Calculated properties

SrMnN2 (P4/nmm) by r2SCAN meta-GGA => energy of formation -0.76 eV per atom
BaCoTe3 (P21/m) by r2SCAN meta-GGA => energy of formation -0.86 eV per atom
Cu5InSe4 (P1) by r2SCAN+rVV10 => energy of formation -0.27 eV per atom
B6Mn4O12Te (I-43m) by r2SCAN+U => energy of formation -2.34 eV per atom